Calculated properties

rhombohedral AgPdY3 (R3) was studied in r²SCAN, where its mass density equals 6.23 g/cm^3, its cohesive energy of the solid equals 4.34 eV per atom and its density of states at the Fermi level equals 1.141 per eV per atom.
triclinic InLiSiTeSe3 (P1) was studied in r²SCAN+rVV10, where its mass density equals 4.37 g/cm^3, its ΔE vs. competing phases equals 24 meV/atom and its cohesive energy of the solid equals 3.52 eV per atom.
triclinic BeHgO2 (P1) was studied in r²SCAN+rVV10, where its mass density equals 8.58 g/cm^3, its ΔE vs. competing phases equals 80 meV/atom and its cohesive energy of the solid equals 4.24 eV per atom.
Within r²SCAN+rVV10, orthorhombic MgLi2GeSe4 (Pmn21) is found to have a mass density of 3.71 g/cm^3, a ΔE vs. competing phases of 1 meV/atom and a cohesive energy of the solid of 3.53 eV per atom. In experiments on MgLi2GeSe4 (orthorhombic), the density is 3.686 g/cm³ (single crystal, 153 K, calculated from X-ray cell).
Within r²SCAN, orthorhombic PtCu6O8 (Pmmm) is found to have a mass density of 6.82 g/cm^3, a ΔE vs. competing phases of 49 meV/atom, a cohesive energy of the solid of 4.14 eV per atom and a density of states at the Fermi level of 0.26 per eV per atom.
CdHfN2 (R-3m) was studied in r²SCAN+rVV10, where its mass density equals 10.54 g/cm^3, its ΔE vs. competing phases equals 117 meV/atom and its cohesive energy of the solid equals 5.43 eV per atom.
Within r²SCAN, NaYMg2S4 (P2/c) is found to have a mass density of 3.01 g/cm^3, a ΔE vs. competing phases of 36 meV/atom and a cohesive energy of the solid of 4.43 eV per atom.
Within r²SCAN, hexagonal GaCo3Ge2 (P6/mmm) is found to have a mass density of 7.90 g/cm^3, a ΔE vs. competing phases of 10 meV/atom, a cohesive energy of the solid of 4.25 eV per atom and a density of states at the Fermi level of 0.34 per eV per atom.
Within vdW-DF3-opt2, BiAlO3 (R-3) is found to have a mass density of 6.64 g/cm^3 and a ΔE vs. competing phases of 71 meV/atom. In experiments on BiAlO3 (perovskite, R3c), the density is 8.201 g/cm³ (from unit-cell volume).
Within r²SCAN, body-centered cubic Mo is found to have a mass density of 10.18 g/cm^3, a ΔE vs. competing phases of -2 meV/atom, a cohesive energy of the solid of 5.62 eV per atom and a density of states at the Fermi level of 0.55 per eV per atom. Measurements on it find a density of 10.2 g/cm³ (cubic) and a cohesive energy of 6.82 eV per atom (0 K).
KYMgCdSeS3 (R3m) was studied in r²SCAN+rVV10, where its mass density equals 3.58 g/cm^3, its ΔE vs. competing phases equals 33 meV/atom and its cohesive energy of the solid equals 4.22 eV per atom.
orthorhombic Ba2Sb2O5 (Pnma) was studied in r²SCAN, where its mass density equals 5.27 g/cm^3, its ΔE vs. competing phases equals -38 meV/atom and its cohesive energy of the solid equals 4.85 eV per atom.
orthorhombic Tl5Pd19 (Pmm2) was studied in r²SCAN, where its mass density equals 12.92 g/cm^3, its ΔE vs. competing phases equals 31 meV/atom, its cohesive energy of the solid equals 3.86 eV per atom and its density of states at the Fermi level equals 0.58 per eV per atom.
Within r²SCAN, monoclinic Al3CdSiP5 (P21) is found to have a mass density of 3.00 g/cm^3, a ΔE vs. competing phases of 10 meV/atom and a cohesive energy of the solid of 3.90 eV per atom.
Within r²SCAN+rVV10, ThMo6Se8 (R-3) is found to have a mass density of 7.78 g/cm^3, a ΔE vs. competing phases of -1 meV/atom and a cohesive energy of the solid of 5.13 eV per atom.
monoclinic Nb5Ga23BePO48 (Cm) was studied in r²SCAN, where its mass density equals 5.49 g/cm^3, its ΔE vs. competing phases equals 55 meV/atom and its cohesive energy of the solid equals 5.31 eV per atom.